First-principles data

1. simple cubic elemental antimony: DFT (PBE) ν_VRH 0.322, longitudinal sound velocity vl (polycrystalline) 3.592 km/s, vt (polycrystal) 1.841 km/s, ΘD (elastic) 197.4 K [measured: Sb (R-3m): longitudinal speed of sound = 3.14 km/s (298 K), transverse speed of sound = 1800 m/s (295 K); Sb (rhombohedral, R-3m): Debye temperature = 211 K (0 K); Sb (α-As type, R-3m): Poisson's ratio = 0.25]
2. ScGaO3 in R3c, #161: SevenNet-0 (machine-learned potential) heat of formation -2.69 eV/atom
3. Cd2STe in P-4m2, #115: DFT (PBEsol) lattice parameter along the a axis 4.353 angstrom, cell length c 6.116 angstrom, D_calc 5.510 g cm⁻³, average nearest-neighbor distance 2.612 angstrom
4. AlGaIn2N4 in Pm, #6, uniaxial strain ∥ [001]: +2%, transverse dimensions constant: PET-MAD-S 1.6 (machine-learned potential) strain energy per atom 4.397 meV per atom, uniaxial stress σ (positive in tension) 5.233 GPa